| Formula | Space group | System | Method | Result |
|---|---|---|---|---|
| Mg1 Pt8 | I4/mmm | neutral vacant Pt site (Va(Pt)), Pt-rich conditions | r2SCAN | E_f 0.9 eV |
| Ag1 B3 O5 | P6̄2c | - | r2SCAN | formation energy -2.1 eV/atom |
| Nd2 Pt2 Th1 | R3̄ | - | r2SCAN | B0 80 GPa |
| Ba2YTaO6 | I4/m | - | r2SCAN | D_calc 7.05 g/cc; energy above the convex hull of competing phases -85 meV/atom; cohesive energy 6.80 eV/atom |